First-principles data

- Mg₃Hf₃Zr in P6₃/m: DFT (PBEsol) formation energy per atom 0.1 eV atom⁻¹
- LaRh₂Si₂N in I4/mmm, P_N, 1/5 substitution: r2SCAN meta-GGA DOS near EF (about ±0.4 eV) 0.367 states/eV per atom
- Ag5Cu6Al in Cm: AM05 (remark: doubtful) DOS near EF (about ±0.4 eV) 0.274 states/eV per atom
- Co₂Pt₂NiAl, (110) slab, approximately 8 Å thick, with Cu on the outermost Al sites: DFT-LDA DOS near EF (about ±0.2 eV) 1.324 states/eV per atom, DOS spin polarization near EF -50.44 %, max. atomic spin moment ms 1.893 μ_B
- TiTaRuAl5 in P4/mmm, neutral Ru vacancy, 32-atom cell, from the pure elements: DFT (PBEsol) E_f 1.3 eV
- CaCuIn in P-62m: DFT (PBEsol) bulk modulus K 57 GPa
- ordered Sc₀.₇₅In₀.₂₅N in Cmmm: HSE06 hybrid DFT theoretical maximum gap around the Fermi energy 1.784 eV, theoretical energy gap between occupied and unoccupied states 1.784 eV
- BeSiAs2 in Pmn21: r2SCAN meta-GGA V/N 19 Å3/atom
- Mn₂Fe₃Pd₃Ni₂ in P4mm, (110) surface plane, slab thickness = 7.6 Å: HSE06 hybrid DFT (remark: not the ground state) DOS near EF (about ±0.2 eV) 0.277 states/eV per atom, DOS spin polarization near EF -4.69 %, max. atomic spin moment ms 4.549 μ_B
- Li₂MgZnN₂ in R3m: PET-OMat-S (machine-learned potential) bulk modulus K 106 GPa
- Hg₂Mg₂BeSe₃Te₂ in Cm: r2SCAN meta-GGA average distance between Be and its 4 nearest neighbours 2.388 Å, average distance between Mg and its 4 nearest neighbours 2.672 Å
- Ir₃RhAl₄ in I4/mmm, Pb_Al, 1/16 substitution: HSE12 DOS near EF (about ±0.4 eV) 0.179 states/eV per atom
- Cd₅S₃SeTe in Imm2, (010) surface plane, slab thickness = 4.3 Å: r2SCAN meta-GGA surface energy 0.3 J/m²
- Pt₈PdCu₂ in C2/m, (100) surface plane, slab thickness = 13.4 Å: DFT (PBEsol) surface energy 2.2 J/m²
- CeFe₂P₂ in I4/mmm: mBEEF DOS near EF (about ±0.2 eV) 0.648 states/eV per atom
- CoNi₃Cu₂ in P3m1, (112̄0) surface plane, slab thickness = 7.4 Å: r2SCAN+rVV10 DOS near EF (about ±0.2 eV) 0.743 states/eV per atom, DOS spin polarization near EF -57.86 %, max. atomic spin moment ms 2.106 μ_B
- RbNaMgO2, (001) film, about 9 Å thick (on the ordered crystal's own axes), with Tl for the outermost Rb: rVV10 electron affinity χ 2.3 eV
- ScOF in P41212, S substituting for O, 1 in 16: HSE06 hybrid DFT cell length a 4.942 Å, cell parameter along the c axis 6.403 Å, mean distance between the dopant and its 3 nearest neighbours 2.373 Å, relative variation of the volume per atom 2.901 %
- ZrTi₄Co in P4/mmm, W_Zr, 1/4 substitution: BEEF-vdW (remark: doubtful: it includes the strain energy of another functional's geometry) substitutional energy 0.6 eV
- MgCdSSe in Cm, (010) surface, 4.2 Å film: HSE06 hybrid DFT average nearest-neighbor distance 2.428 Å, extent of the slab's atomic coordinates along the surface normal 2.776 Å, min. internuclear distance 2.368 Å
- Hf₂Zr₂TaS₁₀ in P3̄m1, Oᵢ⁰, 45-atom supercell, referenced to the pure elements: r2SCAN+D3(BJ) (remark: doubtful) E_f -0.7 eV
- TiCu₃O₄ in Cm, (010) surface plane, slab thickness = 5.9 Å: DFT (PBEsol) electron affinity χ 5.6 eV
- MnHfF6 in Fm-3m, neutral Hf interstitial, 32-atom cell, from the pure elements: HSE06 hybrid DFT (remark: doubtful: it includes the strain energy of another functional's geometry) E_f 7.8 eV
- Pb₂Sn₂SeTe₃ in C2/m, (010) surface plane, slab thickness = 8.9 Å: HISS (remark: doubtful: it includes the strain energy of another functional's geometry) surface energy 0.2 J/m²